{"compound": "orthorhombic CuAgS", "space_group": "Cmcm", "system": "(010) face, 13.4 Å slab", "method": "PET-MAD-S 1.6 (machine-learned potential)", "surface energy σ [J/m^2]": 0.45}
{"compound": "AlGaN2", "space_group": "Pca21", "system": "(100) surface, 11.0 Å film", "method": "PET-OMAD-S (machine-learned potential)", "surface energy σ [J/m^2]": 1.98}